According to detailed balance with unit sticking on r2SCAN+rVV10//rev-vdW-DF2, Ni/Si-terminated NiSi(111) with adsorbed CH₃NH₂ (remark: the same calculation in rev-vdW-DF2 missed its lab check on binding energies) has a log10 of the desorption rate constant in s⁻¹ at 200 °C of -0.3, a log10 of the desorption rate constant in s⁻¹ at 300 °C of 2.6 and a log10 of the desorption rate constant in s⁻¹ at 400 °C of 4.6. According to detailed balance with unit sticking on optB88-vdW//rev-vdW-DF2, CH₂CHCCH adsorbed on the Ru(101̄1) surface (remark: the same calculation in rev-vdW-DF2 missed its lab check on binding energies) has a log10 of the desorption rate constant in s⁻¹ at 200 °C of -23.4, a log10 of the desorption rate constant in s⁻¹ at 300 °C of -16.0 and a log10 of the desorption rate constant in s⁻¹ at 400 °C of -10.8. At the detailed balance with unit sticking on RPBE//rev-vdW-DF2 level, CH₃ adsorbed on the Mo(321) surface (remark: the same calculation in rev-vdW-DF2 missed its lab check on binding energies) shows a log10 of the desorption rate constant in s⁻¹ at 200 °C of -7.9, a log10 of the desorption rate constant in s⁻¹ at 300 °C of -3.8 and a log10 of the desorption rate constant in s⁻¹ at 400 °C of -0.8. According to detailed balance with unit sticking on RPBE//rev-vdW-DF2, Al(CH3CH(CH2)CH3)2(CH2CHCH2) adsorbed on Al/Rh-terminated RhAl(110) (remark: the same calculation in rev-vdW-DF2 missed its lab check on binding energies; a bond is so stretched that an adsorbate may be little more than its pieces) has a log10 of the desorption rate constant in s⁻¹ at 200 °C of 10.8, a log10 of the desorption rate constant in s⁻¹ at 300 °C of 12.2 and a log10 of the desorption rate constant in s⁻¹ at 400 °C of 13.2. According to detailed balance with unit sticking on r2SCAN+rVV10//rev-vdW-DF2, Co/Si-terminated CoSi(100) with adsorbed CH₃C(CH₃)NH (remark: the same calculation in rev-vdW-DF2 missed its lab check on binding energies; the slab's lower magnetic state isn't used) has a log10 of the desorption rate constant in s⁻¹ at 200 °C of -1.5, a log10 of the desorption rate constant in s⁻¹ at 300 °C of 2.0 and a log10 of the desorption rate constant in s⁻¹ at 400 °C of 4.4. At the detailed balance with unit sticking on optB88-vdW//rev-vdW-DF2 level, MoI₃* on the Mo/N-terminated β-Mo₂N(001) surface (remark: the same calculation in rev-vdW-DF2 missed its lab check on binding energies; some starts fell apart, so it may be short-lived) shows a log10 of the desorption rate constant in s⁻¹ at 200 °C of -40.9, a log10 of the desorption rate constant in s⁻¹ at 300 °C of -30.7 and a log10 of the desorption rate constant in s⁻¹ at 400 °C of -23.5. According to detailed balance with unit sticking on RPBE//rev-vdW-DF2, atomic Cl adsorbed on Al-terminated θ-CuAl2(001) (remark: the same calculation in rev-vdW-DF2 missed its lab check on binding energies) has a log10 of the desorption rate constant in s⁻¹ at 200 °C of -23.9, a log10 of the desorption rate constant in s⁻¹ at 300 °C of -17.3 and a log10 of the desorption rate constant in s⁻¹ at 400 °C of -12.7. According to detailed balance with unit sticking on optB88-vdW//rev-vdW-DF2, Al(CH3)ClI adsorbed on Al-terminated Al3Ti(110) (remark: the same calculation in rev-vdW-DF2 missed its lab check on binding energies; some starts fell apart, so it may be short-lived) has a log10 of the desorption rate constant in s⁻¹ at 200 °C of -1.8, a log10 of the desorption rate constant in s⁻¹ at 300 °C of 1.5 and a log10 of the desorption rate constant in s⁻¹ at 400 °C of 3.8. At the detailed balance with unit sticking on r2SCAN+rVV10//rev-vdW-DF2 level, Hacac/Co(0001) (Hacac: acetylacetone (enol)) (remark: the same calculation in rev-vdW-DF2 missed its lab check on binding energies) shows a log10 of the desorption rate constant in s⁻¹ at 200 °C of 5.2, a log10 of the desorption rate constant in s⁻¹ at 300 °C of 7.6 and a log10 of the desorption rate constant in s⁻¹ at 400 °C of 9.3. According to detailed balance with unit sticking on rev-vdW-DF2, Sc(acac)3 adsorbed on Sc/Si-terminated ScSi(010) (axes c < a < b) (acac: acetylacetonate) (remark: this method missed its lab check on binding energies; the program warned about an electronic state) has a log10 of the desorption rate constant in s⁻¹ at 200 °C of -36.0, a log10 of the desorption rate constant in s⁻¹ at 300 °C of -25.8 and a log10 of the desorption rate constant in s⁻¹ at 400 °C of -18.7. At the detailed balance with unit sticking on rev-vdW-DF2 level, AlHCl₂ adsorbed on the Ir(111) surface (remark: this method missed its lab check on binding energies; a bond is so stretched that an adsorbate may be little more than its pieces) shows a log10 of the desorption rate constant in s⁻¹ at 200 °C of -15.0, a log10 of the desorption rate constant in s⁻¹ at 300 °C of -9.5 and a log10 of the desorption rate constant in s⁻¹ at 400 °C of -5.6. According to detailed balance with unit sticking on RPBE//rev-vdW-DF2, SiBr₂ adspecies on the Si termination of NbSi₂(101̄2) (remark: the same calculation in rev-vdW-DF2 missed its lab check on binding energies) has a log10 of the desorption rate constant in s⁻¹ at 200 °C of 4.2, a log10 of the desorption rate constant in s⁻¹ at 300 °C of 6.4 and a log10 of the desorption rate constant in s⁻¹ at 400 °C of 7.9. According to detailed balance with unit sticking on optB88-vdW//rev-vdW-DF2, SiClI₃* on Si-terminated HfSi(210) (cell axes b < c < a) (remark: the same calculation in rev-vdW-DF2 missed its lab check on binding energies; an adsorbate has partly split; a pose with a barely broken bond is lower; some starts fell apart, so it may be short-lived) has a log10 of the desorption rate constant in s⁻¹ at 200 °C of -15.8, a log10 of the desorption rate constant in s⁻¹ at 300 °C of -10.2 and a log10 of the desorption rate constant in s⁻¹ at 400 °C of -6.2. At the detailed balance with unit sticking on optB88-vdW//rev-vdW-DF2 level, MoO₂Cl adspecies on the Si termination of Mo₃Si(110) (remark: the same calculation in rev-vdW-DF2 missed its lab check on binding energies) shows a log10 of the desorption rate constant in s⁻¹ at 200 °C of -25.7, a log10 of the desorption rate constant in s⁻¹ at 300 °C of -18.0 and a log10 of the desorption rate constant in s⁻¹ at 400 °C of -12.6. At the detailed balance with unit sticking on r2SCAN+rVV10//rev-vdW-DF2 level, CH₄ adsorbed on the Ni(111) surface (remark: the same calculation in rev-vdW-DF2 missed its lab check on binding energies) shows a log10 of the desorption rate constant in s⁻¹ at 200 °C of 11.1, a log10 of the desorption rate constant in s⁻¹ at 300 °C of 11.2 and a log10 of the desorption rate constant in s⁻¹ at 400 °C of 11.3. According to detailed balance with unit sticking on r2SCAN+rVV10//rev-vdW-DF2, BH3 adsorbed on Rh(211) (remark: the same calculation in rev-vdW-DF2 missed its lab check on binding energies; the slab's lower magnetic state isn't used) has a log10 of the desorption rate constant in s⁻¹ at 200 °C of -16.0, a log10 of the desorption rate constant in s⁻¹ at 300 °C of -10.3 and a log10 of the desorption rate constant in s⁻¹ at 400 °C of -6.3. At the detailed balance with unit sticking on rev-vdW-DF2 level, Co(CO)₄ adspecies on the Si termination of CoSi₂(111) (remark: this method missed its lab check on binding energies) shows a log10 of the desorption rate constant in s⁻¹ at 200 °C of -0.1, a log10 of the desorption rate constant in s⁻¹ at 300 °C of 3.3 and a log10 of the desorption rate constant in s⁻¹ at 400 °C of 5.6. According to detailed balance with unit sticking on rev-vdW-DF2, AlCp adsorbed on Al-terminated Al3Ta(110) (remark: this method missed its lab check on binding energies) has a log10 of the desorption rate constant in s⁻¹ at 200 °C of 1.9, a log10 of the desorption rate constant in s⁻¹ at 300 °C of 4.4 and a log10 of the desorption rate constant in s⁻¹ at 400 °C of 6.1. According to detailed balance with unit sticking on rev-vdW-DF2, Al(C2H5)2F adsorbed on Al/Ir-terminated IrAl(110) (remark: this method missed its lab check on binding energies) has a log10 of the desorption rate constant in s⁻¹ at 200 °C of -3.8, a log10 of the desorption rate constant in s⁻¹ at 300 °C of 0.2 and a log10 of the desorption rate constant in s⁻¹ at 400 °C of 3.0. At the detailed balance with unit sticking on optB88-vdW//rev-vdW-DF2 level, (CH₃)₃CNH₂ adspecies on the Si termination of TaSi₂(101̄2) (remark: the same calculation in rev-vdW-DF2 missed its lab check on binding energies) shows a log10 of the desorption rate constant in s⁻¹ at 200 °C of 5.4, a log10 of the desorption rate constant in s⁻¹ at 300 °C of 7.4 and a log10 of the desorption rate constant in s⁻¹ at 400 °C of 8.8. At the detailed balance with unit sticking on optB88-vdW//rev-vdW-DF2 level, SiI4 adsorbed on Ni-terminated δ-Ni2Si(100) (axes b < a < c) (remark: the same calculation in rev-vdW-DF2 missed its lab check on binding energies; some starts fell apart, so it may be short-lived) shows a log10 of the desorption rate constant in s⁻¹ at 200 °C of -3.9, a log10 of the desorption rate constant in s⁻¹ at 300 °C of -0.3 and a log10 of the desorption rate constant in s⁻¹ at 400 °C of 2.2. At the detailed balance with unit sticking on rev-vdW-DF2 level, Al(Me-amd)(C2H5)2 adsorbed on Al-terminated RuAl(100) (Me-amd: N,N'-dimethylacetamidinate) (remark: this method missed its lab check on binding energies) shows a log10 of the desorption rate constant in s⁻¹ at 200 °C of 2.3, a log10 of the desorption rate constant in s⁻¹ at 300 °C of 5.8 and a log10 of the desorption rate constant in s⁻¹ at 400 °C of 8.1. According to detailed balance with unit sticking on optB88-vdW//rev-vdW-DF2, Pt(MeCp)(CH3)3 adsorbed on Pt(111) (remark: the same calculation in rev-vdW-DF2 missed its lab check on binding energies) has a log10 of the desorption rate constant in s⁻¹ at 200 °C of 3.1, a log10 of the desorption rate constant in s⁻¹ at 300 °C of 5.8 and a log10 of the desorption rate constant in s⁻¹ at 400 °C of 7.6. According to detailed balance with unit sticking on rev-vdW-DF2, SiH₂(CH₃)₂ adsorbed on the Cu(111) surface (remark: this method missed its lab check on binding energies) has a log10 of the desorption rate constant in s⁻¹ at 200 °C of 10.8, a log10 of the desorption rate constant in s⁻¹ at 300 °C of 11.6 and a log10 of the desorption rate constant in s⁻¹ at 400 °C of 12.2.